RPBE predicts that the (11-20) surface plane of SiGe in P3m1 (film thickness: 7.9 Å, termination: H) has an electron affinity of 3.16 eV.
LDA gives the (11-20) surface of CaAl2PbSi in P3m1 (6.5 Å film) an electron affinity of 4.07 eV.
GGA-PBEsol predicts that the (11-20) surface of Zn2SSe in R3m (3.9 Å film) has an electron affinity of 3.29 eV.
PBEsol+D3 gives the (110) surface plane of cubic AlP (13.5 Å thin film) an electron affinity of 4.57 eV.
PBE+SOC gives the (110) surface of Cs2BrI in P4/mmm (12.4 Å film) an electron affinity of 1.45 eV.
GGA-PBEsol predicts that the (001) surface plane of rutile GeO2 in P4_2/mnm (4.4 Å thin film) has an electron affinity of 6.34 eV.
GGA-PBE gives the (010) surface plane of Ta2AsP in Imm2 (3.4 Å thin film) an electron affinity of 4.74 eV.
PBE+D3(BJ) gives an isolated sheet of In2Ga2SSe3 in Cm (number of layers: 1) (remark: doubtful) an electron affinity of 4.40 eV.